PBEsol on HSE06 geometries predicts that a Si dangling bond (backed by one Ge, one O and one Si) with Al in place of the Si (charge 0; 0.7 Å into the Si0.75Ge0.25 from the Si0.75Ge0.25/SiO2 interface at the channel's upper face; nearest its centre are Al at 0.0 Å, O at 1.7 Å and Si at 2.4 Å) in a stack of HfO2/SiO2 on Si0.75Ge0.25(001) strained to Si (remark: atoms' shifts narrowly missed their lab check; one small model of the interface; the alloy is an ordered stand-in) has a defect-induced initial-state ΔE$_B$(Ge 2p) for one atom at a distance of 3.4 Å from the defect center of 0.02 eV, a defect-induced initial-state ΔE$_B$(Ge 2p) for one atom at a distance of 3.5 Å from the defect center of 0.02 eV, a defect-induced initial-state ΔE$_B$(Si 2p) for one atom at a distance of 3.6 Å from the defect center of 0.19 eV, a defect-induced initial-state ΔE$_B$(Si 2p) for one atom at a distance of 3.8 Å from the defect center of -0.05 eV, a defect-induced initial-state ΔE$_B$(Si 2p) for one atom at a distance of 3.9 Å from the defect center of -0.07 eV and a defect-induced initial-state ΔE$_B$(O 1s) for one atom at a distance of 4.0 Å from the defect center of 0.01 eV.